DFT results

Within HSE, MgHgTe2 in P-4m2, No. 115 is found to have a unit cell dimension a of 4.624 Å, a lattice parameter c of 6.460 Å, a ρ of 5.772 g/cc, an average nearest-neighbor distance ⟨d_NN⟩ of 2.809 Å, a minimum distance from Te to its nearest neighbors of 2.798 Å and a distance from Te to its farthest first-shell neighbor of 2.843 Å. ZrNi4Sn in F-43m, No. 216 was studied in r²SCAN, where its unit cell dimension a equals 6.866 Å, its ρ equals 9.124 g/cc and its average nearest-neighbor distance ⟨d_NN⟩ equals 2.564 Å. Within r²SCAN, MnCo3Se4 in P-43m, No. 215 (remark: doubtful) is found to have a unit cell dimension a of 5.619 Å, a ρ of 5.127 g/cc, an average nearest-neighbor distance ⟨d_NN⟩ of 2.436 Å and an average nearest-neighbor distance around Co (CN = 4) of 2.435 Å. GeSi5N8 in F-43m, No. 216 (-0.8% uniaxial deformation along [111]) was studied in r²SCAN, where its unit cell dimension a equals 7.791 Å, its ρ equals 4.567 g/cc, its average nearest-neighbor distance ⟨d_NN⟩ equals 1.826 Å, its minimum distance from Ge to its nearest neighbors equals 1.833 Å, its distance from Ge to its farthest first-shell neighbor equals 1.843 Å and its average lateral strain equals 0.082 %. tetragonal silver indium diselenide ((110)-plane biaxial strain: +1%) was studied in HSE, where its unit cell dimension a equals 6.171 Å, its lattice parameter c equals 12.01 Å, its ρ equals 5.529 g/cc, its average nearest-neighbor distance ⟨d_NN⟩ equals 2.628 Å, its minimum distance from Ag to its nearest neighbors equals 2.682 Å and its distance from Ag to its farthest first-shell neighbor equals 2.690 Å. As measured, unstrained AgInSe2 (chalcopyrite, I-42d) has a = 6.102, c = 11.69 Å (298 K) and a density of 5.82 g/cm³ (298 K). Within rVV10, ZrSn3Se8 in P2/m, No. 10 is found to have a unit cell dimension a of 6.074 Å, a length of lattice vector b of 7.830 Å, a lattice parameter c of 6.815 Å, a ρ of 5.529 g/cc, an average nearest-neighbor distance ⟨d_NN⟩ of 2.758 Å and a ∠(a, c) of the conventional cell of 90.58 °. Within r²SCAN, Cs2BaCaZnSe4 in Cm, No. 8 is found to have a unit cell dimension a of 17.82 Å, a length of lattice vector b of 4.544 Å, a lattice parameter c of 8.637 Å, a ρ of 4.151 g/cc, an average nearest-neighbor distance ⟨d_NN⟩ of 2.913 Å and a ∠(a, c) of the conventional cell of 109.4 °. Y2Sc2AlN5 in R3m (-2% uniaxial strain along [1-100]) was studied in HSE, where its unit cell dimension a equals 3.197 Å, its lattice parameter c equals 39.55 Å, its ρ equals 5.119 g/cc, its average nearest-neighbor distance ⟨d_NN⟩ equals 2.227 Å, its minimum distance from Sc to its nearest neighbors equals 2.227 Å and its distance from Sc to its farthest first-shell neighbor equals 2.283 Å. Within r²SCAN, ScPd4CuGa2 in P4/mmm (remark: doubtful: the k-mesh, or the interpolation on it, may be too coarse) is found to have a unit cell dimension a of 4.377 Å and a lattice parameter c of 6.175 Å. Zr4GaC2P in P-6m2 was studied in GGA-PBEsol, where its unit cell dimension a equals 3.360 Å, its lattice parameter c equals 13.07 Å, its ρ equals 6.361 g/cc and its average nearest-neighbor distance ⟨d_NN⟩ equals 2.430 Å. Within HSE06+D3, BaSeSO6 in R3, No. 146 ((0001)-plane biaxial strain: +1.6%) is found to have a unit cell dimension a of 6.497 Å, a lattice parameter c of 17.36 Å, a ρ of 2.704 g/cc, an average nearest-neighbor distance ⟨d_NN⟩ of 1.659 Å, a minimum distance from S to its nearest neighbors of 1.437 Å and a distance from S to its farthest first-shell neighbor of 1.437 Å. Ti3TaIn2C2 in P3m1, No. 156 was studied in r²SCAN, where its unit cell dimension a equals 3.125 Å, its lattice parameter c equals 14.26 Å, its ρ equals 7.959 g/cc and its average nearest-neighbor distance ⟨d_NN⟩ equals 2.351 Å. SrMg2H6 in P4/mmm, No. 123 was studied in HSE, where its unit cell dimension a equals 3.785 Å, its lattice parameter c equals 7.977 Å, its ρ equals 2.067 g/cc and its average nearest-neighbor distance ⟨d_NN⟩ equals 1.995 Å. Within HSE, La3BiO3 in C2/m is found to have a unit cell dimension a of 13.92 Å, a length of lattice vector b of 4.140 Å, a lattice parameter c of 12.39 Å, a ρ of 7.141 g/cc, an average nearest-neighbor distance ⟨d_NN⟩ of 2.501 Å and a ∠(a, c) of the conventional cell of 118.7 °. Within HSE, SiGe in P3m1 (at 3 GPa) is found to have a unit cell dimension a of 3.876 Å, a lattice parameter c of 15.89 Å, a ρ of 4.043 g/cc, an average nearest-neighbor distance ⟨d_NN⟩ of 2.376 Å, a minimum distance from Ge to its nearest neighbors of 2.375 Å and a distance from Ge to its farthest first-shell neighbor of 2.391 Å. MgBeAsH in P3m1, No. 156 was studied in GGA-PBEsol, where its unit cell dimension a equals 3.687 Å, its lattice parameter c equals 4.324 Å, its ρ equals 3.564 g/cc, its average nearest-neighbor distance ⟨d_NN⟩ equals 1.825 Å and its average nearest-neighbor distance around Mg (CN = 3) equals 2.159 Å.